- Mn2HfWO8 [Cmmm]: r²SCAN (remark: not the ground state) formation energy -2.5 eV per atom
- RaCaScSbO6 [No. 216]: GGA-PBEsol formation energy -2.7 eV per atom
- Ta3Nb2VC6 [C2/m]: HSE (remark: doubtful: it includes the strain energy of another functional's geometry) formation energy -0.7 eV per atom
- Zr8In4AlGa3 [No. 139]: GGA-PBEsol formation energy -0.5 eV per atom
- Ag2CdGeS4 [No. 33]: HSE formation energy -0.5 eV per atom
- La4Y4Bi3Sb [No. 107]: r²SCAN formation energy -0.9 eV per atom
- ordered Mo0.5W0.5Te2 [No. 31]: rVV10 formation energy -0.1 eV per atom
- SrCaInN [No. 63]: r²SCAN formation energy -0.8 eV per atom